Within PBEsol+DMFT, ilmenite-type NiTiO<sub>3</sub> (remark: not the ground state; doubtful: differences from other cells or methods may come from unequal k-meshes, smearings or other settings) is found to have a calculated energy gap of 3.1 eV.

Within DFT-PBEsol, ordered Sn<sub>0.125</sub>Si<sub>0.875</sub> [R3, No. 146] is found to have a C44 of 57.17 GPa, a Hill-averaged Poisson ratio of 0.223, a hardness (Vickers, empirical estimate) of 7.886 GPa, a longitudinal acoustic velocity (polycrystalline average) of 6.567 km s⁻¹, a transverse wave speed c<sub>T</sub> in a polycrystalline solid of 3.922 km s⁻¹ and an elastic Debye temperature θ<sub>D</sub> of 482.0 K.

Within r2SCAN+SOC, B<sub>5</sub>N<sub>2</sub>P<sub>2</sub>As [R3m, No. 160] is found to have an average volume per atom of 10 Å³/atom.

LiTaIrAl [F-43m] (+4.5% biaxial strain in the (001) plane) was studied in DFT (r2SCAN) (remark: doubtful), where its mean electronic dielectric constant ε<sub>∞</sub> equals 19.66 and its directionally averaged long-wavelength refractive index equals 4.434.

Within r2SCAN0, SnHgCu<sub>2</sub>Te<sub>4</sub> [I-42m, No. 121] (+2.25% biaxial strain in the (001) plane, other dimensions held) is found to have a calculated direct band gap of 1.138 eV, a total energy per atom referenced to zero strain of 10.14 meV/atom and a mean in-plane stress σ<sub>∥</sub> (positive = tensile) of 2.262 GPa.

Pb3ZnSTeSe2 [Amm2, No. 38] was studied in hybrid DFT (HSE06), where its calculated energy gap equals 0.9 eV.

Be2SSe [P-4m2] (at 4.5 GPa) was studied in DFT-PBEsol, where its average volume per atom equals 15 Å³/atom.

PdPtRuTa [Pmmm, No. 47] was studied in DFT (LDA), where its N(E) within ~0.2 eV of E<sub>F</sub> equals 0.663 states/eV per atom and its avg. Fermi velocity v<sub>F</sub> equals 3.469 10⁵ m/s.

Na2TaBiO6 [R3] was studied in HSE06+BSE, where its BSE refractive index at 589 nm equals 2.475.

Within DFT (r2SCAN), CoLaSr [Cmcm, No. 63] is found to have a lowest ω<sub>opt</sub>(Γ) (< 0 if imaginary) of 14.41 cm-1.

Within DFT (r2SCAN), AgNi<sub>4</sub>Zr [F-43m, No. 216] (-1.2% biaxial strain in the (001) plane) is found to have an average volume per atom of 13 Å³/atom.

AlCuCoNb [F-43m, No. 216] was studied in DFT (r2SCAN), where its average volume per atom equals 13 Å³/atom.

NiRhHg<sub>3</sub>Mg [C2/m, No. 12] was studied in DFT (r2SCAN), where its lowest ω<sub>opt</sub>(Γ) (< 0 if imaginary) equals 30.16 cm-1.

ordered Cs<sub>0.5</sub>Rb<sub>0.5</sub>O [Imm2, No. 44] was studied in DFT-PBEsol, where its transverse wave speed c<sub>T</sub> in a polycrystalline solid equals 1.193 km s⁻¹ and its elastic Debye temperature θ<sub>D</sub> equals 139.9 K.

Within hybrid DFT (HSE06), Sn<sub>3</sub>AgBa [I4mm, No. 107] is found to have an average volume per atom of 29 Å³/atom.

Nb2Ru [I4/mcm] (on the lattice of Nb2Fe) was studied in r2SCAN+SOC, where its N(E) within ~0.2 eV of E<sub>F</sub> equals 0.942 states/eV per atom.

Within HSE06+BSE, ordered Sc<sub>0.5</sub>In<sub>0.5</sub>N [Pmmn, No. 59] (at 6 GPa) is found to have a BSE refractive index at 589 nm of 2.955.

PtRuSc<sub>2</sub> [P4/mmm, No. 123] was studied in DFT-PBEsol, where its lowest ω<sub>opt</sub>(Γ) (< 0 if imaginary) equals 126.0 cm-1.

Within DFT (r2SCAN), chalcopyrite CdSiAs<sub>2</sub> [I-42d, No. 122] is found to have an average volume per atom of 24 Å³/atom.

Hg<sub>2</sub>Cd<sub>4</sub>S<sub>3</sub>TeSe<sub>2</sub> [Cm, No. 8] (-2.4% biaxial strain in the (001) plane) was studied in GW (G0W0 from r2SCAN), where its calculated direct band gap equals 0.605 eV.

Mo<sub>3</sub>Ta [Fm-3m, No. 225] was studied in rev-vdW-DF2, where its heat of formation equals -0.1 eV/atom.

Within DFT (r2SCAN), ScRbS<sub>2</sub> [P6<sub>3</sub>/mmc, No. 194] is found to have a cell parameter a of 3.847 Å, a lattice parameter c of 15.17 Å, a mass per unit volume of 3.323 g cm⁻³ and an average nearest-neighbor distance of 2.784 Å.

Within DFT (r2SCAN), TaNb3V4Al4 [Pmm2] (-0.5% biaxial strain in the (001) plane) is found to have a maximum distance from Al to its first-shell neighbors of 3.044 Å and an ε<sub>⊥</sub> (normal to the (001) plane) of 0.404 %.

Within DFT (r2SCAN), Cd3SeTe2 [P3m1] is found to have an average volume per atom of 33 Å³/atom.

Pb<sub>3</sub>HgSe<sub>3</sub>Te [R3m, No. 160] (at 2 GPa) was studied in DFT (r2SCAN), where its calculated direct band gap equals 0.618 eV.

In4Al3P2Sb5 [R3m] was studied in DFT-PBEsol (remark: without LO-TO splitting), where its highest Γ-point phonon frequency equals 408 cm-1.

HgCs<sub>2</sub>ClBr<sub>3</sub> [Immm, No. 71] was studied in DFT (r2SCAN), where its cell parameter a equals 5.522 Å, its lattice constant b equals 5.613 Å, its lattice parameter c equals 17.55 Å, its mass per unit volume equals 4.526 g cm⁻³ and its average nearest-neighbor distance equals 3.011 Å.

Within DFT (r2SCAN), perovskite RuYO<sub>3</sub> (+2.4% biaxial strain in the (010) plane) is found to have a lowest ω<sub>opt</sub>(Γ) (< 0 if imaginary) of 102.7 cm-1.

Within PBEsol+DMFT, GeTiO<sub>4</sub> [Cc, No. 9] (+1% biaxial strain in the (100) plane) is found to have a largest screened d-shell local moment in the paramagnetic phase of 0.058 μ_B and a maximum instantaneous local moment of a d shell of 1.203 μ_B.

CaLaIrCu [Amm2] was studied in MACE-MPA-0 (machine-learned potential) (remark: without LO-TO splitting), where its highest Γ-point phonon frequency equals 165 cm-1.

BaSrMgTeO6 [Cm] was studied in DFT (r2SCAN) (remark: doubtful: the cell is unstable against strain in DFT), where its Hill shear modulus equals 85.98 GPa, its Hill-averaged Young's modulus equals 211.5 GPa, its Hill-averaged Poisson ratio equals 0.230, its longitudinal acoustic velocity (polycrystalline average) equals 6.364 km s⁻¹, its transverse wave speed c<sub>T</sub> in a polycrystalline solid equals 3.769 km s⁻¹ and its elastic Debye temperature θ<sub>D</sub> equals 529.0 K.

GeSi<sub>13</sub> [R3m, No. 160] was studied in DFT-PBEsol, where its electron effective mass m* equals 0.26 m₀.